Calculated properties

r2SCAN+rVV10 run on Na_1 on monolayer WS2 (remark: this method missed its lab check on barriers) finished: lowest hopping diffusion barrier = 0.078 eV
RPBE on r2SCAN geometries run on IrSi (Pnma), silicon-site magnesium (remark: not checked against measurements) finished: dissolution energy of Mg with elemental bulk Mg and Si as reference states = 1.49 eV
HSE06-D3(BJ)//r2SCAN+rVV10 with a ωB97M-V cluster correction run on α-cristobalite SiO2(101) surface with 4.9 OCH3 groups per nm², etch step (*O)3Si(OCH3) + H2O(g) → (*O)3Si(OH) + CH3OH(g) (H2O replacing OCH3), 1.63 nm² surface cell (remark: r2SCAN+rVV10 missed its lab check on barriers) finished: forward barrier from the adsorbed state = 1.58 eV, transition-state energy relative to the separated reactants = 1.16 eV, energy barrier for the back reaction from the adsorbed product complex = 1.35 eV
DD-r2SCAN run on zinc-blende InP (F-43m), Cd on In's site next to S on P's site, in its lowest form at each charge finished: defect relaxation volume for q = 0 = 0.5 Å3, slope of the defect formation energy versus biaxial strain in the (001) plane (tensile positive) for charge state 0 = -2 meV/%, strain derivative of the defect formation energy for uniaxial stress along [110] (tensile strain positive), charge state 0, minimum over defect orientations = -2 meV/%, highest slope of formation energy vs. tensile strain among defect orientations, uniaxial stress along [110], charge 0 = 0 meV/%
DD-r2SCAN run on 4H-SiC (P63mc), interstitial carbon next to carbon-site phosphorus, cubic-like C lattice site (k), N↑ − N↓ = 0 at charge +3 and 1 at charge +2 (moments in μB), local-minimum but not lowest-energy structure at charge +3 (remark: it has rearranged away from the named sites; the pair isn't bound at some charges) finished: trap level Et − Ev (3+/2+) = 0.45 eV, trap depth Ec − Et (3+/2+) = 3.06 eV
rev-vdW-DF2 run on reaction Cu(hfac)2* → Cu(hfac)* + hfac* on Al-terminated θ-CuAl2(001) precovered with 1.6 CH3CH(CH2)CH3 per nm², 1.83 nm² cell, hfac: hexafluoroacetylacetonate (remark: this method missed its lab check on clean surfaces' barriers; the layer has a lower arrangement that the search missed; the saddle has no imaginary mode on a rigid slab; the surface itself rearranges) finished: saddle-point energy with respect to the gaseous reactant = -6.05 eV, change in apparent activation energy relative to the clean surface, both measured from the gas phase = -0.25 eV
DFT (r2SCAN) run on amorphous Ti35Al15N50 with one added Be atom, optimized from starting points in the largest free-volume pockets, avg. over sites (remark: this method missed its lab check; a learned potential made the glass; the glass settled further at some sites; other atoms move most in some hops; single hops understate the barrier to diffusion) finished: energy barrier of the most facile single hop = 0.83 eV, solution energy at the saddle point of the lowest-barrier hop, relative to bulk Be = 0.85 eV
DLPNO-CCSD(T)/CBS//B3LYP-D4 plus ωB97M-V/SMD solvation run on F⁻-assisted aqueous H2O2 oxidation of Si-H in the SiH2(SiH3)-H model cluster of silicon, microsolvated by 3 additional waters, 1 M etchant with its components preassociated, oxidation via a stepwise route (remark: this method missed its lab check) finished: Gibbs energy of activation at 25 °C taken as the largest increase from the reactants or any preceding minimum = 119.8 kJ mol⁻¹, log10 of the Eyring rate constant per bond (s⁻¹) at 25 °C and 1 M preassociated etchant = -8.2
DFT (r2SCAN) run on In-Ga-Zn oxide (amorphous, 2:3:1 metal atomic ratio), O atom (bonded to 2 Ga and 1 Zn; 3.81 Å from the defect) at interstitial H (charge +1; as a hydroxyl; nearest metals Ga at 2.6 Å, Ga at 2.6 Å, In at 2.7 Å, Zn at 2.8 Å and Ga at 2.8 Å) (remark: not checked against measurements; a learned potential made the glass; includes a lasting rearrangement of the glass; without the cell's charged background, about 0.2 eV higher per unit of positive charge; with the core hole its sign may differ) finished: O 1s XPS binding energy shift (initial-state approximation) referenced to the mean of all O sites in the defect-free film = 0.12 eV, initial-state oxygen 1s core-electron binding energy minus that of the same atom without the defect = 0.08 eV
DFT (r2SCAN) run on amorphous oxide of In and Zn in the atomic ratio 2:1, O atom (bonded to 3 In; 3.09 Å from the defect) at an O vacancy holding one H (charge +1; as H on metal; the missing O was bonded to 4 In; nearest metals In at 2.1 Å, In at 2.2 Å, In at 2.4 Å, In at 2.8 Å and Zn at 3.7 Å) (remark: such values missed their lab check; a learned potential made the glass; the structure isn't a minimum in HSE06) finished: NQCC C_Q for ¹⁷O = 4.49 MHz, asymmetry parameter of the nuclear quadrupole interaction = 0.39
r2SCAN with semicore states run on amorphous In-Ga-Zn oxide (In:Ga:Zn = 2:1:2), In atom (bonded to 6 O at 2.05 to 2.43 Å), defect-free, quenched sample 6 (remark: such values missed their lab check, which had only other elements; a learned potential made the glass) finished: indium-115 quadrupolar coupling C_Q = -317 MHz
RPBE run on single Mg atom adsorbed on Ru(0001), prior to any reaction with the substrate (remark: the same calculation in r2SCAN+rVV10 missed its lab check) finished: adatom binding energy Eb, free-atom reference (positive = bound) = 1.97 eV
r2SCAN on r2SCAN+rVV10 geometries run on glassy GeO2, one triplet O2 molecule, at one cell's bottleneck, in a ring of 8 Ge and 8 O atoms, centred 2.1 Å from the nearest atom of the undisturbed glass, closest contact O to O 2.54 Å (remark: not checked against measurements; a learned potential made the glass; the search can miss sites where the gas takes an electron or reacts) finished: percolation barrier for permeation through the glass, measured from the free gas = 0.65 eV, Ea for diffusion (highest transition state on the easiest route through the glass vs. the most stable site) = 0.75 eV
ωB97M-V//PBE0-D3(BJ) run on gas-phase reaction Ru(iPr-amd)2(CO)2 + H2 → RuH(iPr-amd)(CO)2 + HiPr-amd, iPr-amd: N,N'-diisopropylacetamidinato (remark: not checked against measurements) finished: reaction free energy at 500 K and 1 bar = 12 kJ mol⁻¹, reaction free energy at 700 K and 1 bar = -10 kJ mol⁻¹
r2SCAN+rVV10 run on O vacancy near the a-Al2O3/SnO(001) interface, 1.7 Å into the amorphous Al2O3 from interface 1, total charge +1, reaction: H in the O vacancy → the vacancy + H on a nearby anion (remark: one path at one site in one model; the products have a lower arrangement; only H's modes are counted; not checked against measurements) finished: ZPE correction to Ea,fwd with ordinary hydrogen (protium) = -0.060 eV, zero-point energy of the transition state minus that of the reactant state, with deuterium = -0.042 eV, ZPVE correction to the reverse reaction barrier with H = -0.151 eV, ZPVE correction to the reverse reaction barrier with D = -0.107 eV, zero-point energy contribution to ΔE of reaction, with hydrogen = 0.091 eV, ΔE_ZPE (reaction, D) = 0.064 eV
HSE06-D3(BJ)//r2SCAN+rVV10 run on MgF2(110), reaction Mg(NMe3)* + 2 F* → Mg vacancy + MgF2(NMe3)(g) at a top Mg atom (originally bonded to 5 F), 1.58 nm² surface cell (remark: not checked against measurements) finished: desorption energy of the etching product = 5.99 eV